Simulation summary

| Crystal | Symmetry | Case | Theory | Remark | Result |
|---|---|---|---|---|---|
| ordered Cd0.5Hg0.5Te(110) surface | Pmc2_1 | 11.9 Å film | hybrid DFT (HSE06) | - | E_vac − E_CBM 4.12 eV |
| Sc4C3N | Pm-3m | neutral native C interstitial, 32-atom cell, from the pure elements | DFT-PBE | doubtful: it includes the strain energy of another functional's geometry | defect formation enthalpy ΔHf -0.85 eV |
| Hf2ZrWO8 | P-4m2 | - | r2SCAN+D3(BJ) | - | density of electronic states g(E) within roughly 0.4 eV on either side of the Fermi level 0.299 states/eV per atom; formation energy referenced to the P-4m2 phases of Hf3WO8 and Zr3WO8 1.231 meV atom⁻¹ |
| AuCd | R-3m | - | DFT-PBEsol | - | density of electronic states g(E) within roughly 0.4 eV on either side of the Fermi level 0.284 states/eV per atom |
| Y2O3 | - | (0001) film, about 10 Å thick, with Ga for the outermost Y | RPBE | - | E_vac − E_VBM 6.22 eV |
| TaSSe | P6_3mc | neutral S vacancy, 24-atom cell, from the pure elements | PBE+D3(BJ) | - | defect formation enthalpy ΔHf 3.27 eV |
| ordered Cd0.5Hg0.5Se0.5Te0.5(11-20) surface | R3m | 4.6 Å film | PW91 | - | calculated VBM–CBM gap 1.81 eV |
| MgGe5O6 | Pmm2 | - | r2SCAN+rVV10 | - | D_calc 4.651 g/cm3; average distance from each atom to its closest neighbor 1.951 Å; lattice parameter along the a axis 3.952 Å; b lattice parameter 9.632 Å; mean separation ⟨d⟩ between germanium and its 4 closest neighbors 2.055 Å |
| Li3PS2Se2(100) surface | P-42_1m | 15.4 Å film | HSE06@PBE | - | E_vac − E_VBM 6.56 eV |
| 4H-zinc sulphide | - | neutral S vacancy (site 2 of 2), 32-atom cell | DFT-PBEsol | - | average outward displacement of the defect's nearest neighbors -0.173 Å; largest host-atom relaxation distance 0.624 Å |
| W4MoSi10 | Fmmm | - | DFT-PBEsol | - | lattice parameter along the a axis 4.526 Å; b lattice parameter 7.815 Å; cell length c 22.63 Å |
| SnSSe | P2/m | sheet, 1 layer | PBE+D3(BJ) | - | average distance from each atom to its closest neighbor 2.635 Å; thickness excluding van der Waals radii 3.263 Å; lattice parameter along the a axis 3.748 Å; b lattice parameter 6.474 Å |